First-principles data

DFT (PBEsol) run on CrSe (space group P63/mmc, #194), (11-20) slab, 5.5 Å film (remark: not the ground state) finished: E_vac − EF = 4.40 eV
PBE+U run on rutile VO2 (space group P42/mnm, #136), (100) slab, 9.2 Å film finished: E_vac − EF = 5.97 eV; vs observed: VO2 (P21/c): work function = 4.81 eV
DFT-LDA run on NbWSe4 (space group Cm, #8), isolated sheet, 1 layer finished: E_vac − EF = 5.61 eV
DFT (PBEsol) run on InLiO, (110)-oriented film, about 9 Å thick (on the ordered crystal's own axes), with Tl for the outermost In (remark: doubtful) finished: E_vac − EF = 4.24 eV
DFT (PBE) run on HfTiSe4 (space group C2/m), sheet, 1 layer finished: E_vac − EF = 5.22 eV
DFT (PBE) run on ZrTi3VN5 (space group I4mm, #107), (110) slab, 6.5 Å film finished: E_vac − EF = 2.87 eV
DFT (PBE) run on ZrS (space group P4/nmm, #129), (110) slab, 10.2 Å film finished: E_vac − EF = 3.10 eV
DFT (PBEsol) run on TaNbCS (space group Imm2, #44), (010) slab, 4.7 Å film finished: E_vac − EF = 4.55 eV
DFT (PBEsol) run on GeNiSi, (110)-oriented film, about 8 Å thick finished: E_vac − EF = 4.73 eV
r2SCAN+rVV10 run on ordered W0.6Mo0.4, (100)-oriented film, about 13 Å thick ({211} on the underlying cubic axes), with Nb for the outermost W finished: E_vac − EF = 3.73 eV
DFT (PBEsol) run on ordered Sc2S0.5Se1.5Te, Br_{Te} defect in a sheet, 1 in 4 (remark: doubtful) finished: E_vac − EF = 5.25 eV
DFT (PBEsol) run on PdAuSn8 (space group C222, #21), (010) slab, 5.8 Å film finished: E_vac − EF = 4.17 eV